Computed values

## 4H-SiC, started as P63mc
r2SCAN results
E − E(C2): -819.1 meV per atom

## α-quartz SiO2
PBE results
E − E(C2): -30.50 meV per atom

## BAlN2 in P-4m2, tetragonal
SevenNet-0 (machine-learned potential) results
E − E(C2): 105.0 meV per atom

## MgZnO2 in R-3m
PW91 results
E − E(C2): -43.59 meV per atom